| Compound | Space group | Functional | Result |
|---|---|---|---|
| OsGd2O7 | No. 63 | DFT (r2SCAN) | effective electron mass m_n* in the direction of lowest mass 2.77 mₑ; electron density-of-states effective mass 5.00 mₑ; energy separation to the next conduction band at the CBM 0.10 eV; closest approach in energy of the next band to the lowest conduction band in the vicinity of the CBM 0.07 eV; energy separation between the CBM and the opposite-spin conduction band edge 0.00 eV; hole effective mass in the lightest direction 1.06 mₑ |
| TiZr4Ga2N3 | No. 160 | DFT-PBE | mean atomic volume 14.8 Å³/atom |
| Pd6Ca2Ge | No. 225 | DFT (r2SCAN) | net magnetization 0.00 μ_B/atom |
| NaKO | No. 98 | DFT (r2SCAN) | calculated density 2.35 g/cm^3; E_hull (compound itself excluded from the hull) 273 meV per atom; E_coh 2.58 eV/atom |
| Al2CuLiSe4 | No. 7 | hybrid DFT (HSE06) | calculated band gap 3.06 eV |
| U2GeAsTe2 | No. 131 | DFT (r2SCAN) | ΔH_f -0.90 eV/atom |
| Ti2CO | No. 141 | DFT (r2SCAN) | mean atomic volume 10.0 Å³/atom |
| ZnPbF6 | No. 148 | r2SCAN+rVV10 | shear modulus G 25 GPa; Young's modulus E 61 GPa |